{"compound": "tetragonal ordered In0.5Ga0.5Sb", "space_group": "#115", "system": "+1.8% shear, axes [110] and [001]", "method": "DFT-PBEsol", "lowest optical phonon at the zone centre (negative if imaginary) [cm⁻¹]": 34.27}